First-principles data

| Crystal | Symmetry | System | Functional | Remark | Result |
|---|---|---|---|---|---|
| Zr3TiSe8 | Cmmm | +1.5% uniaxial strain along [010] | SOGGA | - | volume 25 Å³/atom |
| Ni2Rh5Re | I4/mmm | - | PET-OMat-S (machine-learned potential) | - | energy of formation 0.0 eV/atom |
| KBaTeF | P4/nmm | - | HSE06 | - | volume 31 Å³/atom |
| C3H3IN2O3 | P21/m | pressurized to 4.5 GPa | MACE-MPA-0+D3(BJ) (machine-learned potential) | without LO-TO splitting | top optical phonon 3086 cm-1 |
| MnPd2Co | I4/mmm | - | OFR2 | - | calculated band gap 0.0 eV |
| C6H4BCl3N2Te | C2/m | in the C6H4BCl3N2Se lattice | HSE06+D3(BJ) | - | calculated band gap 1.9 eV |
| NiAg4 | Immm | - | HSE06 | - | volume 16 Å³/atom |
| C5H8NO3PS | P21/c | pressurized to 3 GPa | HSE06+D3(BJ) | - | calculated band gap 3.7 eV |